1. pristine (0001) facet of α-phase Al₂O₃, C atom (bonded to H and C, and to Al of the surface) of intact adsorbed C2H2, θ = 0.73 nm⁻²: r2SCAN ΔSCF on r2SCAN+rVV10 geometries (remark: not checked against measurements) ΔE_B(C 1s) relative to gas-phase C₂H₂ (C bonded to H and C) -3.41 eV, initial-state C 1s binding-energy shift referenced to C with H and C neighbors in gas-phase C₂H₂ -1.46 eV, C 1s final-state shift referenced to the C bonded to C and H in C₂H₂(g) -1.95 eV
2. OH-terminated α-cristobalite SiO₂(101) bearing 4.9 single Si–OH groups per square nanometer, C atom (in C3NiO3; bonded to O and Ni; one of 3 alike) of the adsorbed product of the step Ni(CO)4 → Ni(CO)3* + CO, θ = 0.61 nm⁻²: r2SCAN ΔSCF on r2SCAN+rVV10 geometries (remark: not checked against measurements; the product may have lower forms; less sure, as electrons probably drifted into a level that the hole pulls down) C 1s CLS vs. gaseous Ni(CO)₄ (C site bonded to O and Ni) -1.12 eV, C 1s CLS final-state component relative to gas-phase Ni(CO)₄ C bound to O and Ni -0.76 eV
3. clean InP(110), C atom (bonded to 3 H and N; one of 2 alike) of intact adsorbed SiMe3(NMe2), θ = 0.68 nm⁻²: PBEsol ΔSCF on r2SCAN+rVV10 geometries (remark: not checked against measurements) XPS chemical shift of C 1s with respect to C bonded to 3 H and one N in gaseous (dimethylamino)trimethylsilane -0.68 eV
4. clean Ir(111) surface, C atom (bonded to 3 H and N) of intact adsorbed MeNH2, θ = 0.98 nm⁻²: r2SCAN ΔSCF on r2SCAN+rVV10 geometries (remark: not checked against measurements) core-level C 1s binding-energy shift (relative to C bonded to 3 H and N in gaseous MeNH2, after adding the adsorbate-free surface's work function) -0.46 eV, initial-state part of the C 1s shift (relative to C bonded to 3 H and N in gaseous MeNH2, after adding the adsorbate-free surface's work function) 2.05 eV, final-state (screening) part of the C 1s shift (relative to C bonded to 3 H and N in gaseous MeNH2, after adding the adsorbate-free surface's work function) -2.51 eV